DFT results

crystal  symmetry  case  method  remark  result
Nb2AlSiAs2  P-4m2, No. 115  -  r²SCAN  -  net magnetization 0.00 μ_B/atom
(10-11)-oriented IrSnGe3 surface  P3121, No. 152  -  learned potential, on a structure that it relaxed and DFT didn't  -  ML-potential ΔE_ads(CO) on the ML-relaxed, not DFT-relaxed, structure -1.38 eV
Cs3Mo2N5  I41, No. 80  -  r²SCAN  -  mass per unit volume 4.77 g/cm^3; energy above the convex hull of competing phases 27 meV per atom; cohesive energy per atom 4.28 eV/atom
ThSnAsN  P-3m1, No. 164  no spin  r²SCAN+rVV10  -  cell volume per atom 22.4 Å³ per atom
BaHf20Se12  P2/m, No. 10  -  r²SCAN  -  net magnetization 0.00 μ_B/atom
Sr5PtBi3  P63/mcm, No. 193  -  r²SCAN+rVV10  -  ΔH_f -1.03 eV/atom
InGaI4  Pnna  (001) surface  r²SCAN+rVV10  -  surface formation energy 0.13 J/m^2
ZnIn2S4  I-4, No. 82  -  r²SCAN+rVV10  -  ΔH_f -0.81 eV/atom
(001)-oriented inverse spinel MgIn2O4 surface  P4122, No. 91  -  r²SCAN  may be polar  surface formation energy 1.85 J/m^2
RbGe2SiP3  Pmc21  -  HSEsol  -  cell volume per atom 25.5 Å³ per atom
CsNaSn2O3  R32, No. 155  -  r²SCAN  -  cell volume per atom 23.4 Å³ per atom
Ba2AgSbTe  P63/mmc, No. 194  -  r²SCAN+rVV10  -  ΔH_f -1.40 eV/atom
(010)-oriented Li16Zn8Al16Se39 surface  P1, No. 1  -  r²SCAN+rVV10  perhaps lowered by a distortion  surface formation energy 0.69 J/m^2
Si3O3(PO4)2  P-3c1, No. 165  -  r²SCAN+rVV10  -  net magnetization 0.00 μ_B/atom
Y17Zr2N21  I4/mmm, No. 139  -  r²SCAN  -  cell volume per atom 14.0 Å³ per atom
(001)-oriented TaPd2 surface  Immm, No. 71  -  r²SCAN  -  surface formation energy 2.15 J/m^2